DFT results

Crystal, System, Theory, Remark, Result
clean Ru(0001), "reaction AlEt3 → AlEt2* + Et* (AlEt3 = triethylaluminium) at a full inhibitor layer of (dimethylamino)trimethylsilane (bound by SiMe3(NMe2) → SiC5H14N* + ½ H2; 1.9 per nm²), less one molecule per cell,, supercell area 1.57 nm², p_gas = 10 Pa", transition-state theory on r2SCAN+rVV10, not checked against measurements; other bonds change too; with estimated vibrations, log10 of the reverse rate constant in s⁻¹ (250 °C) 9.1
a-HfO2 (6.7 OH/nm²), "reaction O-H* + SiPh(OMe)3 → O-SiPh(OMe)2* + MeOH (SiPh(OMe)3 = trimethoxy(phenyl)silane), supercell area 1.19 nm², p_gas = 10 Pa", transition-state theory on r2SCAN+rVV10, this method missed its lab check on sticking probabilities; one patch of a glass that a learned potential made; the saddle covers only part of the step, log10 of the reverse rate constant in s⁻¹ (250 °C) 8.2; log10 of the reaction probability per collision (250 °C) -0.2
clean TiN (100) facet, "reaction MoO2Cl2 → MoO2Cl2* (between the inhibitors) at a full inhibitor layer of acetylacetone (enol) (bound by Hacac → C5H7O2* + ½ H2; 3.4 per nm²), less one molecule per cell,, supercell area 1.78 nm², p_gas = 10 Pa", transition-state theory on r2SCAN+rVV10, "not checked against measurements; from a constrained structure, not a true saddle; the top may be a constrained point on the way into the layer; with estimated vibrations", log10 of the reverse rate constant in s⁻¹ (400 °C) -11.1; log10 of the reaction probability per collision (400 °C) 0.0
clean W(110), "reaction C2H5S* → C2H5* + S* at a full inhibitor layer of ethanethiol (bound by EtSH → C2H5S* + ½ H2; 6.1 per nm²), simulation cell cross-section 1.48 nm²", transition-state theory on r2SCAN+rVV10, this method missed its lab check on layers' densities and losses; other bonds change too; the products may lie far above their lowest places, log10 of the reverse rate constant in s⁻¹ (250 °C) 4.6
bare Cu(111), "reaction C3H7Cl2Si* + H2O → C3H8Cl2Si + OH* at a full inhibitor layer of trichloro(propyl)silane (bound by Si(nPr)Cl3 → SiC3H7Cl2* + Cl*; 2.0 per nm²), 1.48 nm² cell, gas at 10 Pa", transition-state theory on r2SCAN+rVV10, this method missed its lab check on layers' densities and losses, log10 of the reverse rate constant in s⁻¹ (250 °C) 6.1; Arrhenius activation energy of desorption of the gaseous product (250 °C) 0.69 eV; log10 of the prefactor of desorption of the gaseous product in s⁻¹ (250 °C) 16.9; log10 of the rate constant of desorption of the gaseous product in s⁻¹ (250 °C) 10.2; log10 of the reaction probability per collision (250 °C) -10.5
clean Mo(110), "reaction MoOCl4 → MoOCl3* + Cl* at a full inhibitor layer of acetic acid (bound by AcOH → C2H3O* + O* + ½ H2; 3.9 per nm²), supercell area 1.54 nm², p_gas = 10 Pa", transition-state theory on r2SCAN+rVV10, "not checked against measurements; from a constrained structure, not a true saddle; other bonds change too; with estimated vibrations", log10 of the reverse rate constant in s⁻¹ (400 °C) 3.3
"SiOCH, modeled as methylated amorphous SiO2 with 2.8 Si-CH3 and 1.4 OH per nm²", "reaction O-H* + Ru(PhEt)(Et-chd) → O-Ru(PhEt)(Et-chd·H)* (Ru(PhEt)(Et-chd) = (1-ethyl-1,4-cyclohexadiene)(ethylbenzene)ruthenium) at a full inhibitor layer of (dimethylamino)trimethylsilane (bound by SiMe3(NMe2) + H* → SiC3H9* + C2H7N; 0.7 per nm²), supercell area 1.45 nm², p_gas = 10 Pa", transition-state theory on HSE06-D3(BJ)//r2SCAN+rVV10, not checked against measurements; a spectator ligand has slipped on or left its metal; one patch of a glass that a learned potential made; the slab may have a lower form; with estimated vibrations, log10 of the reverse rate constant in s⁻¹ (250 °C) 0.5
a-Al2O3 (F coverage: 7.2 nm⁻²), "reaction F* + MoOCl4 → Cl* + MoOFCl3, supercell area 1.11 nm², p_gas = 10 Pa", transition-state theory on r2SCAN+rVV10, this method missed its lab check on sticking probabilities; a lower path may exist; one patch of a glass that a learned potential made; the slab has a lower form, log10 of the reverse rate constant in s⁻¹ (250 °C) 11.2; log10 of the reaction probability per collision (250 °C) -3.7